ScTaO4 [P21] / r2SCAN meta-GGA / calculated band gap 3.6 eV